DFT results

compound & case & theory & remark & result \\
\hline
the aqueous cleavage of the Ge-O bond of Ge(OH)F2-OGe(OH)3 (a cluster model of GeO2) by acid hydrolysis with H3O⁺ & 3 further explicit waters, etchant at 1 mol/L, an alternative to the lowest path found, associative path & ωB97M-V/C-PCM//B3LYP-D4 & this method missed its lab check; probably too high, as the hydronium must stay beside the bond & Gibbs free energy barrier at 25 °C (largest rise from the reactants or any preceding minimum) 82.3 kJ/mol \\
aq. HO2⁻ oxidation of SiF3-GeH3 (Si-Ge bond, cluster model for SiGe) & 3 further explicit waters, etchant at 1 mol/L, multistep oxidation & PBE0-D3(BJ)/SMD//B3LYP-D4 & this method missed its lab check; ωB97M-V's barriers for Ge and SiGe are far above those from measured etch rates & Gibbs free energy barrier at 25 °C (largest rise from the reactants or any preceding minimum) 26.3 kJ/mol; log10(k_Eyring/s⁻¹) per bond at 25 °C with 1 mol/L etchant 8.2 \\